{"compound": "TiNb4 (100)", "space_group": "C2/m", "system": "20.2 Å thick", "method": "r²SCAN", "mean NN distance [angstrom]": 2.771, "geometric slab thickness excluding atomic radii [angstrom]": 18.76, "minimum interatomic distance [angstrom]": 2.717}
{"compound": "W5As4", "system": "(110) film, about 14 Å thick", "method": "mBEEF", "work function Φ [eV]": 4.29}
{"compound": "TaMoC2", "space_group": "P-6", "system": "neutral Ta monovacancy (VTa) (site 2 of 3), 36-atom cell, μ_i = μ_i(pure element)", "method": "SG4", "formation energy E_f [eV]": 7.84}
{"compound": "ZrZn3", "space_group": "Pm-3m", "system": "neutral Zn vacancy, 32-atom cell, Zr-rich", "method": "r²SCAN", "formation energy E_f [eV]": 1.31}
{"compound": "Ge4Bi2TaNbO12", "space_group": "P1", "method": "SevenNet-0 (machine-learned potential)", "remark": "doubtful: it includes the strain energy of another functional's geometry", "E_form [eV per atom]": -1.67}
{"compound": "Ba2SrZr2PbO9", "space_group": "P-3m1", "method": "r²SCAN", "volume per atom [Å³/atom]": 15.0}
{"compound": "Na2LaYSe4", "space_group": "P2/m", "system": "Sb-on-Se substitution (SbSe) (next to 1 La, 3 Na and 2 Y), 1 of 16 replaced", "method": "r2SCAN+D3(BJ)", "total spin moment m_s of the cell [μB]": 1, "largest single-site spin moment (m_max) [μB]": 0.480}
{"compound": "Cd2Hg3Te5 (100)", "space_group": "Imm2", "system": "4.6 Å thick", "method": "BEEF-vdW", "ionization potential [eV]": 5.37}